First-principles data

* SSbSc2 (20-21) (space group P6_3/mmc): DFT (r2SCAN) surface energy 0.93 J m⁻²
* Mg4S6Si (11-1) (space group Cc): DFT (r2SCAN) surface energy 0.51 J m⁻²
* In3La (211) (space group Pm-3m): DFT (r2SCAN) surface energy 0.67 J m⁻²
* LiMg3Ga3 (space group Cmcm), (132) surface: DFT (r2SCAN) surface energy 0.72 J m⁻²
* BaGaGe (11-28) (space group P6_3/mmc): DFT (r2SCAN) surface energy 0.63 J m⁻²
* BeSe4Zn3 (100) (space group P-43m): DFT (r2SCAN) surface energy 0.66 J m⁻²
* CSb2Sc4 (001) (space group I4/mmm): DFT (PBEsol) surface energy 0.63 J m⁻²
* ordered SnTe0.8S0.2 (10-17) (space group R3m): r2SCAN+rVV10 surface energy 0.34 J m⁻²
* Bi2FeGd6 (11-20) (space group P-62m): DFT (r2SCAN) surface energy 0.87 J m⁻²
* NbVInC (space group P63mc), (0001) surface: DFT (PBEsol) surface energy 1.89 J m⁻²
* Sb2Se2S (space group Pnma), (101) surface: r2SCAN+rVV10 surface energy 0.30 J m⁻²
* AsTl (201) (space group C2/m): DFT (r2SCAN) surface energy 0.20 J m⁻²
* CSc2Tl (10-12) (space group P6_3/mmc): r2SCAN+rVV10 surface energy 1.51 J m⁻²
* VIrBe4 (space group F-43m), (100) surface: DFT (PBEsol) surface energy 3.09 J m⁻²
* Cu2O7Sr4 (10-3) (space group P2_1/c): r2SCAN+rVV10 surface energy 1.16 J m⁻²
* CaTe4Y2 (110) (space group P2/m): DFT (r2SCAN) surface energy 0.47 J m⁻²
* bcc Fe (space group Im-3m), (411) surface: r2SCAN+rVV10 surface energy 2.90 J m⁻²; vs observed: Fe (δ, Im-3m): mean surface energy 1.91 J/m² (at melting point, in argon, zero creep)
* GaSb3Ta2 (110) (space group P-4m2): DFT (r2SCAN) surface energy 1.13 J m⁻²
* MgIr2 (space group P63/mmc), (11-22) surface: DFT (PBEsol) surface energy 2.14 J m⁻²
* Ti4AgIn (space group P4/mmm), (102) surface: DFT (r2SCAN) surface energy 1.80 J m⁻²
* Co5GaMn4 (01-15) (space group R-3m): DFT (r2SCAN) surface energy 2.18 J m⁻²
* CrNbSi (20-21) (space group P-62m): DFT (r2SCAN) surface energy 2.29 J m⁻²
* Ti2Si2O7 (space group C2/m), (111) surface: r2SCAN+rVV10 surface energy 1.32 J m⁻²
* Ta2Au (space group Fmmm), (001) surface: DFT (r2SCAN) surface energy 1.84 J m⁻²
* CsCl-type AlOs (110): DFT (PBEsol) surface energy 2.70 J m⁻²
* CuGaSSe (001) (space group Pmm2): DFT (r2SCAN) (remark: may be polar) surface energy 1.12 J m⁻²
* Cd9La11Ru4 (120) (space group Cmmm): DFT (r2SCAN) surface energy 0.82 J m⁻²
* BaLa2O5Zn (101) (space group I4/mcm): DFT (r2SCAN) surface energy 1.04 J m⁻²
* GaPS2Se2 (001) (space group P222): r2SCAN+rVV10 surface energy 0.12 J m⁻²
* Ca2ZrO4 (space group C2/m), (11-1) surface: DFT (r2SCAN) surface energy 0.65 J m⁻²
* CSiTi2 MAX phase (10-10): DFT (r2SCAN) surface energy 1.93 J m⁻²
* MgCd3S4 (space group P-43m), (100) surface: DFT (r2SCAN) surface energy 0.66 J m⁻²